crystal	system	method	remark	result
α-cristobalite SiO2(101) with 4.9 OCH3 per nm²	surface O atom (bonded to C and Si, and to Al of the adsorbate; 0.9 Å below the adsorbate-free surface's top heavy atom) beside reacted AlCl3 (split into AlCl2 (on O) and CH3Cl (with CH3 from the slab, with no bond to the surface)), coverage 0.61 per nm²	PBEsol ΔSCF on r2SCAN+rVV10 geometries	its lab check passed, but had no case like this; other products may be lower	core-level O 1s binding energy (from the vacuum level of the adsorbate-free surface, calibrated to one measured line) 538.86 eV; core-level O 1s binding-energy shift (relative to the substrate's own line) 1.99 eV
hydroxylated m-HfO2(001) slab with 7.6 bridge-bonded OH per nm² of surface	C atom (in C11H24N3Zr; bonded to H, 2 C and Zr) of reacted ZrCp(NMe2)3 (turned into C11H24N3Zr (with H from the slab, on Hf and O)), θ = 0.95 nm⁻²	r2SCAN ΔSCF on r2SCAN+rVV10 geometries	not checked against measurements; other products may be lower	core-level C 1s binding-energy shift (relative to C bonded to H, 2 C and Zr in gaseous ZrCp(NMe2)3) -1.29 eV; initial-state part of the C 1s shift (relative to C bonded to H, 2 C and Zr in gaseous ZrCp(NMe2)3) -0.12 eV; final-state (screening) part of the C 1s shift (relative to C bonded to H, 2 C and Zr in gaseous ZrCp(NMe2)3) -1.17 eV